(010)-oriented LaNiInH2 surface (Amm2, no. 38), without spin polarization | r2SCAN | work function: 2.77 eV
KPtGa2 (P21/c, no. 14) | r2SCAN+rVV10 | formation energy per atom: -0.41 eV per atom
LaCo2Al9 (P6/mmm, no. 191), elements: metals | PBEsol | lowest antisite pair formation energy: 3.19 eV
(0001)-oriented Ti8Ga5N4 surface (P-6m2, no. 187) | r2SCAN | surface energy σ: 1.38 J m-2
Ba24AuIn16P31 (P1, no. 1) | HSEsol | net magnetic moment μ: 0.00 μB per atom
MnPd4I (I4/mmm, no. 139) | r2SCAN | volume per atom: 18.8 Å³/atom
Ni9O14 (P-1, no. 2) | r2SCAN+U | maximum local magnetic moment: 1.56 Bohr magnetons | spontaneous magnetization: 0.44 T | energetic preference for ferromagnetism over the lowest-lying alternative ordering: 3 meV per magnetic atom
HfTi7N8 (Fm-3m) | r2SCAN | volume per atom: 9.8 Å³/atom
Mg4Au5Hg2 (I4/mmm), (001) surface | RPBE (remark: relaxed again to a volume 8% larger than its try's) | chlorine adsorption energy calculated with the RPBE functional: 0.20 eV
AlP (P2/m, no. 10) | r2SCAN | bulk elastic modulus: 89 GPa; vs measured: AlP (F-43m): bulk modulus 95 GPa
(11-21)-oriented Fe2P-type Pt2Ge surface, different surface termination | r2SCAN (remark: perhaps lowered by a distortion) | surface energy σ: 1.22 J m-2
Sc3Ti4WN8 (R-3m, no. 166), without spin polarization | r2SCAN | volume per atom: 10.1 Å³/atom
ScZr2N (R3m) | r2SCAN | volume per atom: 17.5 Å³/atom
(001)-oriented ThRh2Ge2 surface (I4/mmm, no. 139) | r2SCAN | surface energy σ: 1.43 J m-2
Mo3Sn (P4/nmm, no. 129) | r2SCAN | formation energy per atom: 0.14 eV per atom
(210)-oriented Zr4NbGe3 surface (I4/mcm, no. 140) | r2SCAN | work function: 3.92 eV
Al5Si18C20PN4 (Pm, no. 6) | HSEsol | computed bandgap: 2.61 eV
Nb3SbTe3Se2 (Cm) | rev-vdW-DF2, for its lowest face | E_surf: 0.27 J m-2 | WF: 5.27 eV
(111)-oriented Ir5Si4 surface (P4/m, no. 83) | r2SCAN | surface energy σ: 1.08 J m-2
Li2YSiN3 (C2/m, no. 12) | r2SCAN | volumetric mass density: 3.65 g/cc | energy relative to the most stable decomposition products: 77 meV atom⁻¹ | cohesive energy per atom: 5.04 eV per atom
Zr4NbMo12SbO48 (P31m, no. 157) | HSE06 | computed minimum direct energy gap: 2.61 eV | computed band gap with SOC: 2.58 eV
ordered Mg0.5Zn0.5As (Pca21, no. 29) | HSE06 with spin-orbit coupling | computed bandgap: 1.02 eV
BeAlCrO4 (P4122, no. 91) | r2SCAN | bulk elastic modulus: 217 GPa
YI2 (P-3m1), (10-13) surface | r2SCAN+rVV10 | surface energy σ: 0.29 J m-2